Computed values

We ran r2SCAN+rVV10 on a C atom (bonded to N and 2 C) of intact adsorbed aniline on hydroxylated hexagonal La2O3(0001), with 10.0 OH per nm² (coverage 0.83 per nm²) (remark: one of several forms of this termination; the surface is metastable, as it has a lower form; a bond of the surface opens) and found that its bond length C-N is 1.38 Å, its bond length C-C is 1.40 Å and its height above the adsorbate-free surface's top heavy atom is 1.5 Å.